Within MACE-MPA-0 (machine-learned potential), NbNiAl2 (space group #119) (under biaxial strain of +1.5% in the (001) plane) (remark: without LO-TO splitting) is found to have a highest zone-center phonon of 329 cm⁻¹. Li3In (space group I4/mmm) was studied in PET-MAD-S 1.6 (machine-learned potential) (remark: without LO-TO splitting), where its highest zone-center phonon equals 363 cm⁻¹. Within PET-OMat-S (machine-learned potential), CaMnF2I2 (space group #166) (remark: without LO-TO splitting) is found to have a highest zone-center phonon of 420 cm⁻¹. Within GGA-PBE, LuAlP2 (space group #156) (remark: without LO-TO splitting) is found to have a highest zone-center phonon of 395 cm⁻¹.